monoclinic Ta2SnMnO8 [C2/m], ε_biax = +0.8% in the (100) plane
functional: GGA-PBEsol
lattice parameter a: 8.729 angstrom
cell parameter along the b axis: 5.983 angstrom
lattice constant c: 6.665 angstrom
crystallographic density D_x: 6.338 g/cm^3
average nearest-neighbor distance ⟨d_NN⟩: 1.878 angstrom
shortest Sn–neighbor distance in the first coordination shell: 2.027 angstrom
expt.: unstrained Ta2SnMnO8 (wodginite, C2/c): density = 7.69 g/cm³ (single crystal, natural mineral)

hexagonal AgLaO2 [P-6m2]
functional: GGA-PBE
formation energy: -2.00 eV/atom

Ge3HfO8 [Immm], -0.75% uniaxial strain along [010]
functional: HSE06@PBE
computed band gap: 3.43 eV

Ga2NCl [Pmn21]
functional: rev-vdW-DF2
computed direct band gap: 1.682 eV

tetragonal Hg2SSe [P-4m2], ε_biax = -0.5% in the (001) plane
functional: GGA-PBE
lattice parameter a: 4.315 angstrom
lattice constant c: 6.186 angstrom
crystallographic density D_x: 7.383 g/cm^3
average nearest-neighbor distance ⟨d_NN⟩: 2.634 angstrom
shortest Hg–neighbor distance in the first coordination shell: 2.613 angstrom
longest Hg–neighbour distance in the first coordination sphere: 2.698 angstrom

WTeSe, two-dimensional crystal, in-plane strain: +0.75%, biaxial
functional: GGA-PBE
E_strained − E_unstrained: 1.419 meV per atom
mean in-plane 2D stress (positive = tensile): 0.896 N/m

MgHgS2 [P-4m2]
functional: r2SCAN+D4
reciprocal of the direction-averaged inverse hole effective mass: 0.417 m_e

rhombohedral AlAgS2 [R3m]
functional: PET-MAD-S 1.6 (machine-learned potential)
energy relative to the I-42d phase: 81.50 meV per atom

AlMoN2 [R-3m]
functional: PET-OMAD-S (machine-learned potential)
elastic constant C44: 249.8 GPa
Poisson's ratio (Hill): 0.206
v_L (polycrystal): 9.362 km/s
S-wave velocity of the polycrystalline material: 5.697 km/s
Debye temperature derived from elastic moduli: 901.8 K

W2CoB2 [Immm], at 6 GPa
functional: GGA-PBEsol
DOS within ~0.2 eV of E_F: 0.469 states/eV per atom

orthorhombic TaTiC2 [Pmmn], under uniaxial strain of +1.6% in the [100] direction
functional: GGA-PBEsol
DOS within ~0.2 eV of E_F: 0.297 states/eV per atom
E_strained − E_unstrained: 4.365 meV per atom
uniaxial stress (tension positive): 8.166 GPa

tetragonal Cr2VO6 [P-421m]
functional: GGA-PBEsol
volume: 9.5 Å³ per atom

cubic GaAuCs2Cl6 [Fm-3m]
functional: GGA-PBEsol
crystallographic density D_x: 4.751 g/cm^3
average nearest-neighbor distance ⟨d_NN⟩: 2.670 angstrom
lattice parameter a: 10.14 angstrom
average of the 12 shortest interatomic distances from the Cs site: 3.586 angstrom

tetragonal ZnCa2As2 [I4/mmm]
functional: GGA-PBEsol
volume: 27.3 Å³ per atom

Ag2MgZnH6 [Fm-3m]
functional: PET-OMat-S (machine-learned potential)
formation energy: 0.40 eV/atom

trigonal AlSbO4 [P3121]
functional: HSE06@PBE
computed band gap: 4.44 eV

tetragonal TiHfN2 [P4/mmm]
functional: r²SCAN
remark: doubtful: it includes the strain energy of another functional's geometry
formation energy: -1.88 eV/atom

trigonal Ga2InP3 [P3m1]
functional: WC
computed band gap: 0.90 eV

orthorhombic AlGa3N3Sb [Pmm2]
functional: GGA-PBEsol
volume: 15.3 Å³ per atom

tetragonal La2S2Te [I4/mmm], external pressure of 6 GPa
functional: PBE+D3
remark: doubtful
effective mass of electrons: 0.45 m_e

orthorhombic Ga4Te3S [Cmmm]
functional: HSE06@PBE
remark: doubtful: the step to a band edge, which was taken from another method's bands, may not hold here
computed direct band gap: 0.551 eV

hexagonal TlNaO [P63mc], (0001)-plane biaxial strain: +1%, cell clamped out of plane
functional: r²SCAN
effective mass of electrons: 0.29 m_e

CuAu-ordered Ga2PAs [P-4m2]
functional: GGA-PBE
computed direct band gap: 0.806 eV
expt.: GaP0.5As0.5 (alloy, F-43m): smallest direct gap = 2.04 eV (polycrystal, 1e+17 carriers per cm³, 300 K, electroreflectance)

GaTe, sheet
functional: HSE
computed band gap: 2.28 eV

monoclinic AsTaBr8 [P2/m]
functional: PBE+D3(BJ)
remark: without LO-TO splitting
highest-frequency Γ mode without LO–TO splitting: 247 cm^-1

monoclinic Ni3PtSiGe3 [Pm], ε_biax = -1.6% in the (001) plane
functional: PET-OMat-S (machine-learned potential)
E_strained − E_unstrained: 4.445 meV per atom
average in-plane normal stress (+ tensile, − compressive): -3.205 GPa

Ge-IV, ε_biax = +1.5% in the (110) plane
functional: GFN1-xTB (tight binding)
DOS within ~0.2 eV of E_F: 0.182 states/eV per atom
E_strained − E_unstrained: 3.637 meV per atom
average in-plane normal stress (+ tensile, − compressive): 1.645 GPa

CoPdNiSi6 [Imm2], +1.6% uniaxial strain along [010]
functional: r²SCAN
DOS within ~0.2 eV of E_F: 0.146 states/eV per atom
E_strained − E_unstrained: 1.081 meV per atom
uniaxial stress (tension positive): 1.569 GPa

orthorhombic Zr2LaKO6 [Pmm2]
functional: SCAN
effective mass of electrons: 0.71 m_e

tetragonal Al5P4As [I-4m2]
functional: SevenNet-0 (machine-learned potential)
formation energy: -0.62 eV/atom

hexagonal Fe5Y [P6/mmm]
functional: GGA-PBE
DOS within ~0.2 eV of E_F: 0.862 states/eV per atom
spin polarization near the Fermi level: 5.11 %
largest atomic spin magnetic moment: 1.986 μ_B

hexagonal MoW3Se8 [P-6m2]
functional: r2SCAN+rVV10
formation energy: -0.65 eV/atom